o-phase Hf$_{0.5}$Zr$_{0.5}$O$_{2}$(100) on an amorphous SiO$_{2}$ layer, interstitial H (charge +1; 1.4 Å into the amorphous SiO2 from the interface; nearest its centre are H at 0.0 Å, O at 1.0 Å and O at 2.1 Å) in a stack by PBEsol on HSE06 geometries (remark: atoms' shifts narrowly missed their lab check; one small model of the interface; the alloy is an ordered stand-in) => initial-state O 1s binding-energy shift caused by the defect (one atom 3.2 Å from the defect's centre, the higher in value of 2 sorts there) 0.42 eV, initial-state Si 2p binding-energy shift caused by the defect (one atom 3.2 Å from the defect's centre) 0.30 eV, initial-state O 1s binding-energy shift caused by the defect (one atom 3.3 Å from the defect's centre, the lower in value of 2 sorts there) 0.22 eV, initial-state O 1s binding-energy shift caused by the defect (one atom 3.3 Å from the defect's centre, the higher in value of 2 sorts there) 0.53 eV
Mg and Ge co-doped wurtzite GaN (8.33% and 8.33% of cation sites, respectively), stress-free, one quasi-random Ga40Mg4Ge4N48 cell, single domain by r²SCAN (remark: not checked against measurements) => piezoelectric constant e33 0.75 C/m², piezoelectric constant e31 -0.41 C/m², piezoelectric constant e15 -0.29 C/m², piezoelectric constant e31,f of a clamped film -0.60 C/m²
gas-phase dissociation CuF(vtms) → CuF + SiMe3(vinyl), vtms: vinyltrimethylsilane by PBE0-D3(BJ)//ωB97X-D3(BJ) (remark: not checked against measurements) => bond dissociation energy at 0 K 2.06 eV
isolated system of one neutral strontium atom and one neutral tungsten atom, lowest electronic state found, head-on collision, by centre-of-mass energy by scalar-relativistic Hartree-Fock (remark: not checked against measurements) => distance of closest approach (at 300 eV) 0.946 Å, distance of closest approach (at 1000 eV) 0.696 Å, distance of closest approach (at 3000 eV) 0.513 Å
antipolar orthorhombic (Pbca) Hf0.5Zr0.5O2 with Y on 6.25% of the cation sites and compensating vacancies on 1.56% of the O sites, clamped to the polar phase's (111) plane at +1% biaxial strain, in its own lowest orientation, one quasi-random Hf15Zr15Y2O63 cell by r²SCAN (remark: not checked against measurements) => energy relative to the polar Pca21 film -7.7 meV per formula unit
clean Cu(111), reaction [C4H10N]* + HfCp(NMe2)3 → NMe2* + [C4H10N]Hf(C5H5)(NMe2)2 (HfCp(NMe2)3 = (cyclopentadienyl)tris(dimethylamido)hafnium) at a full inhibitor layer of butylamine (bound by BuNH2 → C4H10N* + ½ H2; 6.1 per nm²), less one molecule per cell,, 1.48 nm² cell by r2SCAN+rVV10 (remark: not checked against measurements; a higher saddle may lie on the way; an inhibitor lifts off the surface, over an unknown barrier; from a constrained structure, not a true saddle; includes a rearrangement of the surface; the top may be a constrained point on the way into the layer) => transition-state energy (relative to the separated reactants) 2.04 eV, activation barrier (from the adsorbed state) 2.61 eV
C$_{2}$H$_{6}$ adsorbed on the hydrogen-terminated Si$_{0.5}$Ge$_{0.5}$(100) surface with a (2×1) dimer reconstruction and a single H on each dimer atom, coverage 0.82 per nm², intact by r2SCAN+rVV10 (remark: one random arrangement of the alloy) => deformation energy of the surface 0.00 eV, deformation energy of the adsorbate 0.00 eV, interaction energy of the deformed adsorbate and surface -0.20 eV, nonlocal dispersion term of the adsorption energy -0.16 eV
the gas-phase reaction Rh(thd)3 + H2 → RhH(thd)2 + Hthd, thd: 2,2,6,6-tetramethyl-3,5-heptanedionato by ωB97M(2)//PBE0-D3(BJ) (remark: not checked against measurements; oxidative addition wasn't searched) => activation enthalpy at 298 K (one step, from separated reactants) 165.2 kJ/mol
Si-substituted Pbca HfO$_{2}$ (antipolar orthorhombic), Si/(all cations) = 6.25%, clamped to the polar phase's (111) plane at +1% biaxial strain, in its own lowest orientation, one quasi-random Hf30Si2O64 cell by r2SCAN+rVV10 (remark: not checked against measurements) => energy relative to the polar Pca21 film 24.3 meV per formula unit
otherwise bare Y$_{2}$O$_{3}$(111) slab in the bixbyite structure carrying 9.3 adsorbed HCl per nm², 1.94 nm² cell by r2SCAN+rVV10 (remark: a rebuilt layer, which a real surface needn't reach) => mean Bader charge (added Cl bonded to 2 Y) -0.76 e, mean Cl-Y bond length (added Cl bonded to 2 Y) 2.745 Å
regular O atom near the interface of SiO2 on the polar faces of 4H-SiC, 0.9 Å into the amorphous SiO2 from interface 1, the Si face, (0001), of 4H-SiC against SiO2, total charge +1, reaction: H in a bond of the channel → H on the interface's O by HSE (remark: one path at one site in one model; not checked against measurements) => forward barrier 0.58 eV, reverse barrier 1.58 eV, reaction energy (final less initial state) -1.00 eV
the aqueous cleavage of the Ge-N bond of Ge(OH)3-NHGe(OH)3 (a cluster model of the oxidised surface of a nitride of Ge) by HF, 3 further explicit waters, etchant at 1 mol/L, associative path by B3LYP-D4/C-PCM (remark: this method missed its lab check) => Gibbs energy rise at 25 °C (between the two points that set ωB97M-V's barrier) 21.9 kJ/mol